Calculated properties

harmonic transition-state theory on RPBE//rev-vdW-DF2 run on bond-breaking step CH3CH2OH* → CH3CH2O* + hydrogen adatom on rhodium (111) with a preadsorbed PF3 density of 3.0 nm⁻², 1.01 nm² cell finished: log10 of the reverse rate coefficient in s⁻¹ per surface site at 300 °C, for unit coverages of the reacting species = 6.1
HISS run on interstitial H near the interface of amorphous Al2O3 on ZnO(11-20), 5.5 Å into the ZnO from interface 1, bonded to 1 O at charge +1, bonded to 3 Zn at charge -1 (remark: one site in one model; one charge is only metastable; the same calculation in HSE06 missed its lab check) finished: Fermi level position above the ZnO VBM where the stable charge state changes between +1 and 0 = 4.97 eV, Fermi level position above the ZnO VBM where the stable charge state changes between +1 and -1 = 3.80 eV
RPBE//rev-vdW-DF2 run on SiI2N(C(CH3)(NCH3))(CH3)(ads) → SiIN(C(CH3)(NCH3))(CH3)(ads) + I(ads) on NiSi(010) with Ni/Si termination (axes b < a < c) (remark: not checked against measurements) finished: reaction energy for separately adsorbed reactants and products = -0.70 eV
DD-r2SCAN run on diamond-cubic germanium, O_i–v_Ge complex, net spin 1 μB at charge -1 and 0 μB at charge -2 (remark: from an extrapolated curve; such barriers missed their lab check, and real ones can be far lower) finished: E_b,p (classical, CC diagram, q = -2 before capture) = 0.38 eV
r2SCAN with HSE06 band edges run on rhombohedral BaTiO3 (space group R3m), P on O's site (remark: such peaks were too low in GaN; this method missed its lab check on levels) finished: emission peak energy for radiative hole capture in charge state -1 = 1.83 eV
HSE06 on r2SCAN geometries run on amorphous In-Ga-Zn oxide (In:Ga:Zn = 1:2:1), Ga atom (bonded to 4 O; 2.54 Å from the defect) at interstitial H (charge -1; as a hydroxyl; nearest metals Ga at 2.5 Å, Ga at 2.5 Å, Ga at 2.8 Å, In at 2.8 Å and In at 3.0 Å) (remark: such values missed their lab check; a learned potential made the glass; it may ionize in a larger cell; metals trap two of the electrons, and in HSE06 such forms are almost never as stable as charge +1; includes a lasting rearrangement of the glass) finished: NQCC C_Q for Ga-71 = -10.5 MHz
r²SCAN run on amorphous indium gallium oxide with an atomic In:Ga ratio of 3:1, O atom (bonded to 3 In; to 4 In without the defect; 2.77 Å from the defect) at an O vacancy holding one H (charge +1; as H on metal; the missing O was bonded to 4 In; nearest metals In at 1.9 Å, In at 2.3 Å, In at 2.6 Å, In at 2.8 Å and In at 3.3 Å) (remark: such values missed their lab check; a learned potential made the glass) finished: ¹⁷O NMR quadrupolar coupling parameter C_Q = 4.34 MHz, quadrupolar asymmetry = 0.42
r²SCAN run on IrO2 (space group P42/mnm), Cl migration by the interstitial mechanism, at rest Cl takes a site of O and pushes that atom out, at the highest saddle for diffusion in three dimensions, Cl next to 3 Ir and 6 O, host O displaced off the lattice sites (remark: rough, from a coarse k-mesh) finished: Ω_rel = 12.2 Å^3
r²SCAN run on hafnon (hafnium orthosilicate), Ti_Hf–N_O complex, charge +1 (remark: such values missed their lab check) finished: initial-state chemical shift of the oxygen 1s binding energy for one atom 1.4 Å from the centre of the defect, referenced to the perfect lattice = 2.98 eV, initial-state chemical shift of the oxygen 1s binding energy for one atom 2.0 Å from the centre of the defect, referenced to the perfect lattice = 0.31 eV, initial-state O 1s core-level binding-energy shift relative to the perfect crystal (single atom 2.2 Å from the defect center, lower value of the 2 inequivalent sites at that distance) = -0.05 eV, initial-state O 1s core-level binding energy shift relative to the pristine crystal for an atom 2.2 Å from the defect center (higher value of 2 inequivalent site types at that distance) = 0.77 eV, initial-state chemical shift of the silicon 2p binding energy for one atom 2.3 Å from the centre of the defect, referenced to the perfect lattice = 0.20 eV, initial-state chemical shift of the oxygen 1s binding energy for one atom 2.8 Å from the centre of the defect, referenced to the perfect lattice = 0.40 eV
CCSD(T) with measured sublimation enthalpies and rev-vdW-DF2's formation energy of the solid run on reaction 3 Cu(P(CH3)3)Cp(g) + 4 Al(CH3)3(g) → Cu3Al(s) + 3 AlCp(g) + 3 P(CH3)3(g) + 12 CH3(g) finished: reaction enthalpy ΔH at T = 298 K = 22.49 eV
r2SCAN-D4/SMD//B3LYP-D4 run on the aqueous oxidation of the Si-As bond of SiF3-AsH2 (a cluster model of arsenic-doped silicon) by H2O2, 3 further explicit waters, etchant at 1 mol/L, multistep oxidation (remark: this method missed its lab check; the change with temperature is unreliable) finished: log10(k_Eyring/s⁻¹) per bond at 80 °C with 1 mol/L etchant = 6.9
TASK on r2SCAN geometries run on GaP (F-43m) with a substitutional silicon concentration of 1.5×10²¹ cm⁻³ (6.25% of the phosphorus sublattice), periodic array of neutral dopants, at the undoped r2SCAN lattice, no spin-orbit coupling (remark: not checked against measurements) finished: energy shift upon doping of the lowest component of the split valence band maximum = -0.823 eV, VBM spectral weight (lowest split component) = 10 %, valence band edge shift due to doping (second split component from the bottom) = 0.289 eV, spectral weight of the second-lowest VBM-derived level = 88 %
r2SCAN+rVV10 run on hydroxylated MgO(111), with 13.1 bridging OH per nm², after replacing 3.3 OH per nm² by Br, 0.92 nm² cell finished: energy of the highest occupied electronic state in the slab's upper half, with the vacuum level at zero = -6.37 eV
HSE06 on r2SCAN geometries run on amorphous form of Ga2O3, O atom (bonded to 3 Ga at 1.81 to 2.05 Å), defect-free, quenched sample 7 (remark: such values missed their lab check; a learned potential made the glass) finished: ¹⁷O NMR quadrupolar coupling parameter C_Q = 4.90 MHz
HSE06 run on 2H-aluminum nitride, H_i–Ti_Al complex, charge +1, spin 1/2, about Cs symmetry, nucleus: Ti with 4 N at 1.94 to 2.14 Å, part of the defect and with the most spin (remark: transition-metal guests' couplings missed their lab check; this charge is never the stable one; much of the isotropic part may be the PAW potential's error; the orbital term is left out, and may be large) finished: isotropic hyperfine parameter a for ⁴⁷Ti = 41.5 MHz
RPBE on r2SCAN geometries run on nickel monoaluminide (space group Pm-3m, cubic), La impurity, rich limits set by the pure elements or spontaneous vacancies, ignoring other compounds (remark: the same calculation in r2SCAN missed its lab check; may not be converged with the cell's size; this route is in doubt) finished: equilibrium activation energy Q for diffusion via Ni vacancies in the Ni-rich limit, measured from its lowest-energy site = 5.38 eV, equilibrium E_a for Ni-vacancy-assisted diffusion from the ground-state site, Al-rich = 2.26 eV
harmonic transition-state theory on RPBE//rev-vdW-DF2 run on reaction Al(dmap)Cl2* → AlCl2* + dmap* on Al/Cu-terminated θ-CuAl2(101), dmap: 1-dimethylamino-2-propoxide finished: log₁₀ of the forward rate constant k_f (s⁻¹) at 200 °C = 0.2, log₁₀ of the forward rate constant k_f (s⁻¹) at 300 °C = 2.6, log₁₀ of the forward rate constant k_f (s⁻¹) at 400 °C = 4.3, log10 of the reverse rate coefficient in s⁻¹ per surface site at 300 °C, for unit coverages of the reacting species = 7.3, log10 of the reactive sticking coefficient at 300 °C = -13.4
HSE06 run on m-hafnia, N_O–La_Hf complex, charge -1, spin 1/2, on the O site with 4 Hf at a mean 2.20 Å, about C1 symmetry, nucleus: Hf with 6 O at 2.05 to 2.24 Å and 1 N at 2.24 Å, 2.24 Å from the atom with the most spin (remark: this charge is never the stable one; the isotropic part lacks core polarization) finished: hafnium-177 hyperfine interaction tensor eigenvalue closest to zero = -16.7 MHz, intermediate-magnitude principal value of the ¹⁷⁷Hf hyperfine tensor = -17.4 MHz, principal component of A(¹⁷⁷Hf) with the largest absolute value = -19.8 MHz
dielectric-dependent r2SCAN hybrid on r2SCAN geometries run on silicon carbide (space group P6_3mc, hexagonal), silicon on the carbon sublattice at the C core of a basal 30° Shockley partial, 4H polytype, Burgers vector 1/3⟨1-100⟩, line along ⟨11-20⟩, glide plane (0001), core structure: glide set, with its core atoms paired along the line, one defect per 12.3 Å of line (remark: the same calculation in r2SCAN missed its lab check in Si) finished: defect–dislocation binding energy for q = 0, positive for attraction = 2.32 eV
r²SCAN run on ZB gallium(III) arsenide, H_i–B_Ga complex, charge +1, Cs symmetry, local vibrational mode: the 6th highest of 6, a bend or wag of H across its bonds to As and Ga (remark: the structure may be metastable in r2SCAN) finished: deuterium isotopic shift Δν in the harmonic approximation (D substituted for the defect H) = -100.5 cm^-1, harmonic frequency ratio r = ω(H)/ω(D) for deuterium substitution of the defect's hydrogen = 1.321
rev-vdW-DF2 run on Al(CH3)3 on the (321) surface of molybdenum precovered with 6.3 bromine atoms per nm², 1.11 nm² cell (remark: this method missed its lab check on clean surfaces; an adsorbed state may be short-lived) finished: E_ads (negative if bound) = -0.70 eV, change in E_ads with respect to the pristine surface (positive = less strongly bound) = 1.76 eV
r2SCAN+rVV10//rev-vdW-DF2 run on SiH3SiH2* on Mo3Si(110) (Si-terminated) with 7.4 Br per nm² pre-adsorbed, 1.35 nm² cell (remark: the same calculation in rev-vdW-DF2 missed its lab check on clean surfaces; the layer rearranges into a higher form than its reference, and a lower one may exist; an adsorbed state may be short-lived) finished: formation energy relative to SiH4(g) and H2(g) = 0.14 eV
r2SCAN-D4//ωB97X-D3(BJ) run on product complex of the gas-phase silylation Mo(CH2CHCH2)Cp(CO)2 + Si2Cl6 → Mo(SiCl3)Cp(CO)2 + SiCl3CH2CHCH2, singlet (remark: not checked against measurements) finished: H − H(separated reactants) at 298 K = -88.3 kJ/mol
r2SCAN ΔSCF run on amorphous phase of In-Ga-Zn-O with 1:4:1 cation stoichiometry, Ga atom (neighbours O at 1.77, 1.80 and 1.82 Å; nearest metal Zn at 3.12 Å; 2.39 Å from the defect) at an O vacancy (charge +2; the missing O was bonded to 1 In, 1 Ga and 1 Zn; nearest metals Ga at 2.4 Å, Zn at 2.6 Å, In at 2.6 Å, Ga at 2.8 Å and Ga at 2.9 Å) (remark: not checked against measurements; a learned potential made the glass; without the cell's charged background, about 0.2 eV higher per unit of positive charge) finished: core-electron binding energy shift ΔCEBE of Ga 2p from the Ga mean in the defect-free film = 1.36 eV
HSE06 on r2SCAN+rVV10 geometries run on tetragonal (P42/nmc) Hf0.5Zr0.5O2 with La on 12.5% of the cation sites and compensating vacancies on 3.12% of the O sites, clamped to the polar phase's (111) plane at -2% biaxial strain, in its own lowest orientation, one quasi-random Hf14Zr14La4O62 cell (remark: not checked against measurements; the tetragonal cell is distorted, and is tetragonal only on average) finished: calculated bandgap energy (counting any defect levels) = 5.39 eV
transition-state theory on r2SCAN+rVV10 run on clean platinum (111) surface, reaction SiH2Cl* → SiH2* + Cl* (further dissociation; following SiH2Cl2 → SiH2Cl* + Cl*; the grafted Si is bonded to one Pt of the surface), 1.07 nm² cell (remark: not checked against measurements; its electronic state is in doubt) finished: log k (base 10, s⁻¹), 100 °C = 7.1, log k (base 10, s⁻¹), 200 °C = 8.3, log k (base 10, s⁻¹), 300 °C = 9.0, log k (base 10, s⁻¹), 400 °C = 9.5
r2SCAN-D4//ωB97X-D3(BJ) run on gas-phase adduct of RuF5 with SiHCl3 preceding the silylation step that forms Ru(SiCl3)F4 and HF, quartet (remark: not checked against measurements) finished: H − H(separated reactants) at 298 K = -79.0 kJ/mol
HSE06 run on wurtzite gallium(III) nitride (space group P6_3mc, hexagonal), v_N–O_N complex, charge +1, spin 1/2, about Cs symmetry, nucleus: N with 4 Ga at 1.93 to 1.97 Å, 3.61 Å from the atom with the most spin, mean of 2 alike finished: isotropic ¹⁴N hfcc = 13.0 MHz, nitrogen-14 anisotropic hyperfine parameter (A∥ − a)/2 = 1.10 MHz, ¹⁴N quadrupole coupling constant e²qQ/h = -0.45 MHz, η_EFG = 0.42, site spin magnetisation (Voronoi-cell integration) = 0.025 electrons, PAW-sphere s spin population of the atom = 0.004 electrons
r2SCAN on PBEsol geometries run on tungsten carbide (space group P-6m2, hexagonal), randomly distributed substitutional Ti on W sites, 11.8 per 100 lattice sites, or 24% of the W sites finished: approximate relative contribution of tungsten to the PDOS at E_F = 59 %, approximate relative contribution of carbon to the PDOS at E_F = 13 %, approximate relative contribution of titanium to the PDOS at E_F = 28 %
ωB97M-V//ωB97X-D3(BJ) run on oxidative addition Pt(CH3)2(CO)2(g) + SiH2Cl2(g) → Pt(SiH2Cl)(CH3)2Cl(CO)2(g) (remark: this method missed its lab check on transition metals' reaction enthalpies; the path may end in a higher isomer of the product) finished: ΔH_rxn at 298 K = 47.8 kJ/mol, reaction Gibbs free energy (T = 100 °C, p = 1 bar) = 113.8 kJ/mol, reaction Gibbs free energy (T = 200 °C, p = 1 bar) = 132.0 kJ/mol, reaction Gibbs free energy (T = 300 °C, p = 1 bar) = 150.0 kJ/mol, reaction Gibbs free energy (T = 400 °C, p = 1 bar) = 168.0 kJ/mol
r2SCAN molecular dynamics run on Si(100)-(2×1), with one H on each dimer atom, after adding 5.1 HCl per nm², one impact of a neutral 25 eV Ar atom, incident along the normal, aimed at a point 0.1 Å from the highest Si atom, on a line that passes 1.65 Å from Cl 1.1 Å above the top and 0.10 Å from Si at the top, slab at 0 K, depths below the host's highest atom, negative above it (remark: one trajectory, not a mean) finished: ΔE_pot(t = 45.7 fs) = 9.93 eV, ΔE_pot(t = 69.9 fs) = 10.07 eV, ΔE_pot(t = 92.1 fs) = 14.73 eV, ΔE_pot(t = 132.6 fs) = 17.72 eV, ΔE_pot(t = 580.8 fs) = 9.68 eV
r2SCAN+rVV10 run on one Mo adatom at the A step of Au(111), the step with a square microfacet (remark: this method missed its lab check on metal adatoms; the adatom is metastable, as it's lower once it enters or rearranges the surface) finished: ΔE_ads at the bottom of the step, from the free atom (negative for exothermic adsorption) = -3.487 eV